Calculated properties

According to r2SCAN+rVV10, the reaction Hf* + F* + HCOOH(g) → Hf(HCOO)* + HF(g) at a top Hf atom (originally bonded to 6 F; already out on the surface, 6.3 Å from its lattice site) on surface-fluorinated monoclinic HfO2(-111) (F coverage: 18.3 atoms/nm²) (rebuilt surface geometry, in-plane cell area 1.31 nm²) (remark: not checked against measurements; includes a rearrangement of the surface; the surface has many rebuilt forms, and lower ones may exist; the surface is metastable, as it has a lower form) has a ΔE_uptake of the ligand of -0.46 eV.
At the r2SCAN level, the Lu–Lu complex (Lu_Hf–Lu_Hf) in monoclinic HfO2 (total magnetization (μB): 1 for q = -1, 0 for q = -2, metastable minimum for q = -1) (remark: one charge is never the lowest (negative U); the pair isn't bound at some charges) shows a mass-weighted displacement ΔQ between charge states -1 and -2 of 0.72 amu^½ Å and a largest single-atom relaxation between charge states -1 and -2 of 0.03 angstrom.
At the PBEsol on HSE06 geometries level, Si on B's site next to a vacancy of B in BN (space group F-43m) (charge -1, spin 1/2, about Cs symmetry) shows a total boron spin population of 0.02 electrons, a total nitrogen spin population of 0.98 electrons and a total silicon spin population of 0.00 electrons.
According to HISS, an aluminum–nitrogen divacancy (V_Al–V_N) in AlN (total magnetization (μB): 0 for q = 0, 1 for q = -1) (remark: a lower electronic state was found; other motions may carry the capture; such barriers missed their lab check, and real ones can be far lower) has a ΔEb for h⁺ capture (Marcus), initial charge state -1 of 0.36 eV.
At the r2SCAN + a Boltzmann size-effect model level, YCoSi2 (space group Cmcm) (single-crystalline, (001) top surface, in-plane current with I ⟂ [100], specularity parameter p = 0 at all surfaces) (remark: not checked against measurements; its bulk resistivity comes from a calculation that missed its lab check) shows a 295 K resistivity of a square nanowire, 5 nm × 5 nm cross-section of 160 uOhm cm, a 295 K resistivity of a square nanowire, 10 nm × 10 nm cross-section of 115 uOhm cm and a 295 K resistivity of a square nanowire, 20 nm × 20 nm cross-section of 93.3 uOhm cm.
According to r2SCAN, bulk GaSb (F-43m) in which 1.56% of the gallium sites are occupied by zinc (impurity density 2.7×10²⁰ cm⁻³) (ordered doping with neutral centers, lattice parameters constrained to undoped r2SCAN+rVV10 values, excluding spin-orbit coupling) (remark: not checked against measurements) has a host-core-aligned shift of the valence band maximum (VBM) with doping of 0.037 eV, a VBM spectral weight of 99 %, a Zn character of the VBM of 0.7 %, a host-core-aligned shift of the conduction band minimum (CBM) with doping of 0.031 eV, a fraction of spectral weight preserved at the conduction band edge of 98 % and a fraction of the conduction band edge state on zinc of 0.2 %.
According to r2SCAN-D4//ωB97X-D3(BJ), the gas-phase dissociative electron attachment e⁻ + Ga(NH2)(NHtBu)2 → Ga(NH2)(NHtBu)⁻ + NHtBu (remark: not checked against measurements) has a thermochemical onset at 0 K of 1.80 eV.
At the HSE06 level, Pd incorporated on the In sublattice in bixbyite In2O3 (space group Ia-3) (charge 0, spin 1/2, on the In site with 6 O at a mean 2.18 Å, about Ci symmetry, nucleus: In with 6 O at 2.14 to 2.24 Å, 3.35 Å from the atom with the most spin, mean of 2 alike, the lower in axial coupling's size of 2 such) shows an e²Qq/h of ¹¹⁵In of 148 MHz, a quadrupole asymmetry parameter of 0.86, a Voronoi spin population of the atom of -0.001 electrons and an integrated s spin density inside the atomic PAW sphere of -0.001 electrons.
At the r2SCAN on HSE06 geometries level, a pair made of F incorporated on the C sublattice and vanadium incorporated on the Si sublattice in 4H-SiC (4H polytype, charge -1, spin 3/2, on the hexagonal site of Si and the quasi-cubic site of C, about Cs symmetry, nucleus: C with 3 Si at 1.84 Å and 1 V at 2.04 Å, 2.04 Å from the atom with the most spin) shows a Voronoi spin population of the atom of -0.004 electrons.
At the PBE0-D3(BJ) on r2SCAN+rVV10 geometries level, the reaction Ga-O + H2 → Ga-H + H-O of one molecule with one Ga-O bond in amorphous Ga2O3 (at one 1.87 Å bond picked as typical, with the attacked Ga bonded to 4 O, and the leaving O to 3 Ga at angles of 111° and 121° to the bond) (remark: the same calculation in r2SCAN+rVV10 missed its lab check on reaction energies; a learned potential made the glass; other bonds change too; the search is unsure in glasses with a metal; reducing the cations instead may be far more favourable) shows an energy of reaction from the separated gas molecule and glass, negative when energetically favored of 1.14 eV.
According to PBEsol ΔSCF on HSE06 geometries, an N atom (bonded to 1 Si at 1.76 Å and 3 Ga at 1.93 to 2.00 Å; 2.0 Å from the defect's centre; 0.9 Å into the GaN from the interface) at a Ga dangling bond (backed by three N) (charge 0; spin moment 1 μB; 0.7 Å into the GaN from the interface) in a stack of (1-100) GaN capped with SiO2 (remark: atoms' shifts narrowly missed their lab check; one small model of the interface) has a nitrogen 1s chemical shift excluding final-state screening, referred to the average photoemission line inside the GaN without the defect of -0.33 eV and a core-hole relaxation part of the N 1s chemical shift with respect to the mean line inside the defect-free GaN of 0.27 eV.
According to binary-encounter-Bethe (BEB) theory on G0W0 levels//ωB97X-D3(BJ), gaseous WO3 (name: tungsten trioxide) (remark: not checked against measurements) has a total electron ionization (EI) cross-section maximum of 9.43 Å² and a position of the maximum in the electron ionisation cross-section of 90 eV.